WTa6 in I4/mmm
functional: EAM (force field)
mean atomic volume: 17.6 A^3/atom

Ni₄Sn₃Sb in Cm
functional: SevenNet-0 (machine-learned potential)
lowest zone-center optical phonon frequency (negative if imaginary): 75.14 cm⁻¹